Calculated properties

harmonic transition-state theory on r²SCAN+rVV10//rev-vdW-DF2 run on CH₃CH(CH₃)OH(ads) → CH₃CH(CH₃)O(ads) + H(ads) on Mo(110) at a C₆H₆ precoverage of 1.7 nm⁻², slab area 1.75 × 10⁻¹⁴ cm² per cell (remark: the same calculation in rev-vdW-DF2 missed its lab check on clean surfaces' barriers; any barrier to entering the layer is left out; may be too fast, as any rise to the separated fragments isn't counted) finished: log10 of the probability of reaction per impinging gas molecule at 300 °C, provided the layer does not block it = 0.0
harmonic transition-state theory on RPBE//rev-vdW-DF2 run on bond-breaking step RhCl(PF₃)₂* → Rh(PF₃)₂* + Cl* on oxygen-precovered rhodium (211), 7.9 O nm⁻², slab area 1.78 × 10⁻¹⁴ cm² per cell (remark: the barrier may be far too high, as the path may not begin at the reactant's lowest pose; the saddle has no imaginary mode on a rigid slab; the layer rearranges into a higher form than its reference, and a lower one may exist; may be too fast, as any rise to the separated fragments isn't counted) finished: log10 of the probability of reaction per impinging gas molecule at 300 °C, provided the layer does not block it = -7.9
harmonic transition-state theory on rev-vdW-DF2 run on reaction Ru(EtCp)2* → Ru(cyclo[C(CH2CH3)CCHCHCH])(EtCp)* + H* on Ru(10-15) precovered with 5.9 NH per nm², slab area 1.69 × 10⁻¹⁴ cm² per cell (remark: this method missed its lab check on clean surfaces' barriers; the layer rearranges into a higher form than its reference, and a lower one may exist; the search may have missed a lower arrangement of the layer; the barrier may be too low, as DFT didn't follow the whole path; may be too fast, as any rise to the separated fragments isn't counted) finished: log10 of the probability of reaction per impinging gas molecule at 300 °C, provided the layer does not block it = 0.0
harmonic transition-state theory on RPBE//rev-vdW-DF2 run on reaction Ir(EtCp)(cod)* → Ir(cod)* + (EtCp)* on Ir(111) precovered with 3.7 CO per nm², 1.61 nm² cell, cod: 1,5-cyclooctadiene (remark: the barrier may be too high, as the path starts above the reactants' lowest state; any barrier to entering the layer is left out; DFT didn't follow the whole path; may be too fast, as any rise to the separated fragments isn't counted) finished: log10 of the probability of reaction per impinging gas molecule at 300 °C, provided the layer does not block it = -26.4